DFT results

- Na3AsF6 (Aem2, #39): r²SCAN+rVV10, harmonic lowest optical phonon at Γ (negative if imaginary) by r2SCAN 29 cm⁻¹, highest phonon at Γ without the LO shift by r2SCAN 675 cm⁻¹, lowest phonon among the waves that double the cell (negative if imaginary) by r2SCAN 16 cm⁻¹, most imaginary phonon (negative, or 0 if there is none) by r2SCAN 0 cm⁻¹, top of the phonon spectrum by r2SCAN 696 cm⁻¹, mean phonon frequency by r2SCAN 248 cm⁻¹
- RbBa2Nb3O10 (rubidium barium niobium oxide) (Amm2, #38): r²SCAN, harmonic lowest optical phonon at Γ (negative if imaginary) by r2SCAN -152 cm⁻¹, highest phonon at Γ without the LO shift by r2SCAN 891 cm⁻¹, lowest phonon among the waves that double the cell (negative if imaginary) by r2SCAN -150 cm⁻¹, most imaginary phonon (negative, or 0 if there is none) by r2SCAN -152 cm⁻¹, top of the phonon spectrum by r2SCAN 917 cm⁻¹
- KAu3S2 (potassium gold sulfide) (P-3m1, #164), element: K: r²SCAN, harmonic lowest optical phonon at Γ (negative if imaginary) by r2SCAN 43 cm⁻¹, highest phonon at Γ without the LO shift by r2SCAN 337 cm⁻¹, lowest phonon among the waves that double the cell (negative if imaginary) by r2SCAN 13 cm⁻¹, most imaginary phonon (negative, or 0 if there is none) by r2SCAN 0 cm⁻¹, top of the phonon spectrum by r2SCAN 340 cm⁻¹, mean phonon frequency by r2SCAN 133 cm⁻¹
- ordered Cs0.5K0.5AuCl3 (I-4m2, #119), element: K: r²SCAN, harmonic lowest optical phonon at Γ (negative if imaginary) by r2SCAN -31 cm⁻¹, highest phonon at Γ without the LO shift by r2SCAN 329 cm⁻¹, lowest phonon among the waves that double the cell (negative if imaginary) by r2SCAN -27 cm⁻¹, most imaginary phonon (negative, or 0 if there is none) by r2SCAN -31 cm⁻¹, top of the phonon spectrum by r2SCAN 340 cm⁻¹
- MgThF6 (Fm-3m): r²SCAN, harmonic lowest optical phonon at Γ (negative if imaginary) by r2SCAN -24 cm⁻¹, highest phonon at Γ without the LO shift by r2SCAN 601 cm⁻¹, lowest phonon among the waves that double the cell (negative if imaginary) by r2SCAN -23 cm⁻¹, most imaginary phonon (negative, or 0 if there is none) by r2SCAN -24 cm⁻¹, top of the phonon spectrum by r2SCAN 611 cm⁻¹
- Mg2VF6 (magnesium vanadium fluoride) (P42/mnm, #136): harmonic phonons (r²SCAN, with PBE+U's Born charges) lowest optical phonon at Γ (negative if imaginary) by r2SCAN 75 cm⁻¹, highest phonon at Γ without the LO shift by r2SCAN 572 cm⁻¹, lowest phonon among the waves that double the cell (negative if imaginary) by r2SCAN 60 cm⁻¹, most imaginary phonon (negative, or 0 if there is none) by r2SCAN 0 cm⁻¹, top of the phonon spectrum by r2SCAN 599 cm⁻¹, mean phonon frequency by r2SCAN 314 cm⁻¹
- K2NaSb (potassium sodium antimonide) (P42/mmc, #131): r²SCAN+rVV10, harmonic lowest optical phonon at Γ (negative if imaginary) by r2SCAN 36 cm⁻¹, highest phonon at Γ without the LO shift by r2SCAN 159 cm⁻¹, lowest phonon among the waves that double the cell (negative if imaginary) by r2SCAN 11 cm⁻¹, most imaginary phonon (negative, or 0 if there is none) by r2SCAN 0 cm⁻¹, top of the phonon spectrum by r2SCAN 167 cm⁻¹, mean phonon frequency by r2SCAN 97 cm⁻¹
- Mg(OH)Cl (P63mc): r²SCAN+rVV10, harmonic lowest optical phonon at Γ (negative if imaginary) by r2SCAN 51 cm⁻¹, highest phonon at Γ without the LO shift by r2SCAN 3720 cm⁻¹, lowest phonon among the waves that double the cell (negative if imaginary) by r2SCAN 36 cm⁻¹, most imaginary phonon (negative, or 0 if there is none) by r2SCAN 0 cm⁻¹, top of the phonon spectrum by r2SCAN 3720 cm⁻¹, mean phonon frequency by r2SCAN 638 cm⁻¹
- ZnBe5N4 (zinc beryllium nitride) (P3m1, #156): r²SCAN, harmonic lowest optical phonon at Γ (negative if imaginary) by r2SCAN 126 cm⁻¹, highest phonon at Γ without the LO shift by r2SCAN 1096 cm⁻¹, lowest phonon among the waves that double the cell (negative if imaginary) by r2SCAN 73 cm⁻¹, most imaginary phonon (negative, or 0 if there is none) by r2SCAN 0 cm⁻¹, top of the phonon spectrum by r2SCAN 1140 cm⁻¹, mean phonon frequency by r2SCAN 557 cm⁻¹
- lanthanum diarsenide (LaAs2) (P-1, #2): r²SCAN, harmonic lowest optical phonon at Γ (negative if imaginary) by r2SCAN 51 cm⁻¹, highest phonon at Γ without the LO shift by r2SCAN 254 cm⁻¹, lowest phonon among the waves that double the cell (negative if imaginary) by r2SCAN 25 cm⁻¹, most imaginary phonon (negative, or 0 if there is none) by r2SCAN 0 cm⁻¹, top of the phonon spectrum by r2SCAN 254 cm⁻¹, mean phonon frequency by r2SCAN 130 cm⁻¹
- Na3Tm5Ag2Te10 (P-3m1), element: Ag: r²SCAN, harmonic lowest optical phonon at Γ (negative if imaginary) by r2SCAN 14 cm⁻¹, highest phonon at Γ without the LO shift by r2SCAN 187 cm⁻¹, lowest phonon among the waves that double the cell (negative if imaginary) by r2SCAN 7 cm⁻¹, most imaginary phonon (negative, or 0 if there is none) by r2SCAN 0 cm⁻¹, top of the phonon spectrum by r2SCAN 188 cm⁻¹, mean phonon frequency by r2SCAN 96 cm⁻¹
- SrMg2N2 (strontium magnesium nitride) (P-3m1, #164): r²SCAN, harmonic lowest optical phonon at Γ (negative if imaginary) by r2SCAN 139 cm⁻¹, highest phonon at Γ without the LO shift by r2SCAN 509 cm⁻¹, lowest phonon among the waves that double the cell (negative if imaginary) by r2SCAN 90 cm⁻¹, most imaginary phonon (negative, or 0 if there is none) by r2SCAN 0 cm⁻¹, top of the phonon spectrum by r2SCAN 604 cm⁻¹, mean phonon frequency by r2SCAN 322 cm⁻¹